Calculated properties

HSE06 on r2SCAN geometries run on amorphous In-Ga-Zn oxide (In:Ga:Zn = 3:1:1), O atom (bonded to 3 In and 1 Zn; 3.96 Å from the defect) at an O vacancy holding one H (charge -1; as H on metal; the missing O was bonded to 2 In and 1 Ga; nearest metals In at 2.0 Å, Ga at 2.2 Å, In at 2.3 Å, In at 3.4 Å and Ga at 3.6 Å) (remark: such values missed their lab check; a learned potential made the glass; metals trap two of the electrons, and in HSE06 such forms are almost never as stable as charge +1; the sign means little, as η is near 1) finished: ¹⁷O quadrupole coupling constant (C_Q) = 2.58 MHz
DFT-r2SCAN run on amorphous Ga-Zn oxide (Ga:Zn = 2:1), O atom (bonded to 3 Ga; 3.36 Å from the defect) at interstitial H (charge +1; as a hydroxyl; nearest metals Ga at 2.5 Å, Ga at 2.6 Å, Ga at 2.7 Å, Zn at 2.9 Å and Ga at 2.9 Å) (remark: such values missed their lab check; a learned potential made the glass; includes a lasting rearrangement of the glass) finished: ¹⁷O quadrupole coupling constant (C_Q) = 5.06 MHz, asymmetry parameter of the nuclear quadrupole interaction = 0.37